VO2 (I4_1/a, #88), with the lattice vectors of NbO2 by r²SCAN (remark: doubtful: two programs disagree under PBEsol) => largest local spin magnetic moment μ_spin 0.903 μB
Mg8SeTe7 (Fmm2, #42), ε_biax = +1.5% in the (100) plane by GGA-PBEsol => average electron effective mass 0.17 m_e